First-principles data

B11 TiAu in P4/nmm, +2% biaxial strain parallel to (001) / DFT-r2SCAN / electronic density of states near the Fermi level (within about 0.2 eV) 0.528 states/eV per atom / avg. Fermi velocity v_F 3.992 10⁵ m/s / elastic strain energy 6.995 meV/atom / mean in-plane stress (negative in compression) 3.615 GPa
Hf3TiBi2As2 in P3m1 / DFT-r2SCAN / electronic density of states near the Fermi level (within about 0.2 eV) 0.283 states/eV per atom / VRH shear modulus G 59.12 GPa / E_Hill 150.4 GPa / elastic stiffness constant C11 159.9 GPa / elastic stiffness constant C12 76.11 GPa / elastic stiffness constant C13 85.85 GPa